1. Ta2N (P-3m1, trigonal), free-standing 1.08 nm diameter [2-1-10] nanowire, 21 atoms per repeat, as Ta14N7: PBEsol on rescaled r2SCAN geometries DOS at EF 0.536 states/(eV atom)
2. Al (Fm-3m, cubic), randomly placed F atoms on Al sites, 12.0 per 100 lattice sites: DFT-PBEsol (remark: the lattice partly rebuilt itself on relaxing) DOS at EF 0.36 states/(eV atom)
3. TaN (P-6m2, hexagonal), free-standing 0.72 nm thick (0001) film, 5 atomic layers, both faces Ta-terminated, with 6.7 H atoms/nm² adsorbed in an ordered layer on the top face: PBEsol on rescaled r2SCAN geometries (remark: functionals differ widely on its moments) electronic density of states D(EF) per atom of the conducting material 0.322 states/(eV atom)
4. Pd2Si (P-62m, hexagonal), free-standing 0.96 nm diameter [2-1-10] nanowire, 33 atoms per repeat, as Pd22Si11: DFT-r2SCAN (remark: partly reconstructed from the ideal cut) DOS at EF 0.758 states/(eV atom)